{"formula": "TaTi₂SnSe₈", "sg": "P3m1", "case": "V_Se (q = 0) (site 5 of 8), cell size N_atoms = 36", "xc": "r²SCAN+D3(BJ)", "average nearest-neighbor outward relaxation at the defect site [Å]": 0.383, "largest atomic shift in the host crystal [Å]": 0.426}
{"formula": "nickel disulfide (100) surface", "sg": "Pnnm", "case": "9.0 Å slab", "xc": "r2SCAN meta-GGA", "DOS near EF (about ±0.2 eV) [states/eV per atom]": 0.761}